We ran r2SCAN on Pd6Cu3Sn in P21/m and found that its formation energy from the elements is -0.2 eV/atom.
When the Mn-Pd-Al compound MnPd$_9$Al$_2$ in P4/mmm, #123 is calculated with r2SCAN, the formation energy from the elements is -0.5 eV/atom.
When the barium vanadium sulfide Ba$_2$VS$_4$ in I4/mmm, #139 is calculated with r2SCAN, the formation energy from the elements is -1.8 eV/atom.
We ran r2SCAN on the lanthanum chromium tin carbide La$_{21}$Cr$_8$Sn$_7$C$_{12}$ in R3m, #160 and found that its formation energy from the elements is -0.5 eV/atom.